Q: What does DD-PBE0 on HSE06 geometries give for the Mg-Cu pair ($\mathrm{Mg_{Si}}$–$\mathrm{Cu_{i}}$) in α-quartz silica (q = +2, S = 3/2, approximately C1 symmetry)?
A: The sum of Cu atomic spin populations is 0.84 electrons, the sum of Mg atomic spin populations is 0.00 electrons, the sum of O atomic spin populations is 2.18 electrons and the sum of Si atomic spin populations is -0.02 electrons.

Q: What does DD-PBE0 on HSE06 geometries give for the Si-Cu pair ($\mathrm{Si_{Hf}}$–$\mathrm{Cu_{i}}$) in monoclinic hafnium oxide (#14) (q = +2, S = 1/2, approximately C1 symmetry)?
A: The sum of Cu atomic spin populations is 0.66 electrons, the sum of Hf atomic spin populations is -0.01 electrons, the sum of O atomic spin populations is 0.35 electrons and the sum of Si atomic spin populations is 0.00 electrons.